Calculated properties

| Formula | Symmetry | System | Method | Remark | Result |
|---|---|---|---|---|---|
| InAl2B3N6 | Cm | neutral missing N atom (site 1 of 6), 36-atom simulation cell | WC | doubtful: the moment doesn't fit the electron count, so bands are partly filled on this k-mesh | theoretical E_LUMO − E_HOMO 0.000 eV |
| BaAgTeF | P4/nmm | Cd substituting for Ag, 12.5% Cd | hybrid DFT (HSE06) | - | theoretical E_LUMO − E_HOMO 0.000 eV |
| Sr4Hf3ZrO12 | P-1 | substitutional As on the O site (site 6 of 6), site fraction 1/24 | r²SCAN50 | - | theoretical E_LUMO − E_HOMO 4.279 eV; net μ_spin per cell 1 μ_B; maximum site-projected spin moment 0.474 μ_B |
| silver dichromate | P-1 | substitutional Pb on the Ag site (5-fold site), site fraction 1/8 | hybrid DFT (HSE06) | - | theoretical E_LUMO − E_HOMO 1.740 eV; net μ_spin per cell 1 μ_B; maximum site-projected spin moment 0.976 μ_B |